crystal  space group  system  theory  remark  result
reaction H2* → 2 H* on Ni/Si-terminated NiSi(111) precovered with 5.2 H per nm²  -  1.16 nm² cell  r²SCAN+rVV10//rev-vdW-DF2  the same calculation in rev-vdW-DF2 missed its lab check on clean surfaces' barriers; the layer rearranges into a higher form than its reference, and a lower one may exist; the search may have missed a lower arrangement of the layer  activation barrier from the adsorbed reactant 0.56 eV; reverse activation barrier from the separately adsorbed products 0.50 eV; energy of the transition state relative to the gas-phase reactant 0.37 eV
methylated amorphous SiO2 (a model of SiOCH), with 2.8 Si-CH3 and 1.4 OH per nm², carrying the product of O-H* + RuCp2 → O-Ru(C5H5)* + CpH  -  H2 adsorbed, 1.45 nm² cell  r²SCAN+rVV10  one patch of a glass that a learned potential made; the slab may have a lower form  shortest distance from the molecule's H to the surface's Ru 1.73 Å; elongation of the molecule's most stretched H-H bond on adsorption 15 %; net Bader charge of the adsorbed molecule -0.02 e
Ru Σ7 (0001) twist GB (hcp) with Si  -  one solute atom per 1.33 nm²  RPBE  the same calculation in r2SCAN missed its lab check  segregation energy from a substitutional site in bulk Ru (negative if bound) (most stable site) -0.60 eV
amorphous In-Ga-Zn oxide (In:Ga:Zn = 1:2:1)  -  O atom (neighbours Zn at 1.93 Å (which has 4 O), Zn at 1.94 Å (4 O), Zn at 2.01 Å (4 O), Ga at 2.02 Å (5 O)), defect-free, quenched sample 4, 1 eV broadening, energy scale calibrated to ZnO's measured peak  LAK with a full core hole on r²SCAN geometries  such values missed their lab check; a learned potential made the glass  onset of the O K-edge absorption (where the cross-section reaches 0.25 Mb) 532.41 eV; centroid of the O K-edge absorption (over 528 to 548 eV) 538.76 eV; peak energy of the O K-edge absorption (1st of 3 peaks) 534.6 eV; peak energy of the O K-edge absorption (2nd of 3 peaks) 536.7 eV; peak energy of the O K-edge absorption (3rd of 3 peaks) 542.9 eV
loss of one Br atom from adsorbed WBr$_2$ to the W(110) surface, leaving WBr* and Br*  -  -  rev-vdW-DF2  -  W-Br distance in the transition state (breaking bond) 2.93 Å; magnitude of the transition state's imaginary frequency (rigid slab) 45 cm-1; net Bader charge on the adsorbate in the transition state -0.76 e; zero-point correction to the forward barrier -0.01 eV
Ga in place of one Al atom in the top plane of the Al-terminated RuAl(100) surface  -  -  BEEF-vdW on rescaled rev-vdW-DF2 geometries  the same calculation in rev-vdW-DF2 missed its lab check on pure metals  substitution energy (Ga taken from gaseous GaH3 minus 3/2 H2, Al returned to solid Al) -1.03 eV; segregation energy (from the like site 5.8 Å deep, negative if this site is favored) -0.44 eV
diamond-cubic Ge  Fd-3m  As on Ge's site next to interstitial F, at the measured lattice, charge 0, atom: F with 4 Ge at 2.02 to 2.52 Å, part of the defect  HSE06 ΔSCF on r²SCAN geometries  such values missed their lab check, which had only other elements; one k-point can split like atoms by about 0.3 eV  core-level F 1s binding-energy shift (relative to interstitial F at charge -1) 1.02 eV
organosilicate glass (SiCOH) with 25% of the bridging O atoms replaced by CH$_2$ (Si$_{32}$C$_{16}$O$_{48}$H$_{32}$ supercell)  -  one CH4 molecule, at one cell's lowest site, centred 2.5 Å from the nearest atom of the undisturbed glass, closest contact H to H 2.32 Å, at rest  r²SCAN+rVV10  the glass is a bond-switching model  harmonic wavenumber of the guest with the glass held still (13th highest mode) 120 cm-1; harmonic wavenumber of the guest with the glass held still (14th highest mode) 100 cm-1